DFT results

Q: What does optB88-vdW//rev-vdW-DF2 give for RuO3* dissociation to RuO2* + O* on C/Ru(0001) with 3.9 C atoms/nm² (surface cell area 1.02 nm²) (remark: the same calculation in rev-vdW-DF2 missed its lab check on clean surfaces' barriers; the search may have missed a lower arrangement of the layer; any barrier to entering the layer is left out)?
A: The apparent activation energy relative to the gas-phase reactant is -3.75 eV.

Q: What does RPBE//rev-vdW-DF2 give for the splitting of surface-bound N2H4 into surface-bound NH2NH and one H adatom on Mo(110) with C6H5C2H5 preadsorbed at an areal density of 1.7 nm⁻² (1.75 nm² cell, PhEt: ethylbenzene) (remark: the search may have missed a lower arrangement of the layer; any barrier to entering the layer is left out)?
A: The apparent activation energy relative to the gas-phase reactant is 0.15 eV.